Computed values

- tetragonal Ca₂CdSe₂F₂ [P-4m2, No. 115]: r2SCAN (remark: doubtful: two programs disagree under PBEsol) refractive index difference n_e − n_o -0.173
- rhombohedral Zn₂InGa₃O₈ [R-3m, No. 166]: PBEsol (remark: doubtful: two programs disagree under PBEsol) refractive index difference n_e − n_o 0.035
- GaAl2BN4 [I-42m], at 9 GPa: PBEsol refractive index difference n_e − n_o -0.049
- cubic Hf₃TiRh₄Sb₄ [P-43m, No. 215]: EV93 refractive index difference n_e − n_o 0.000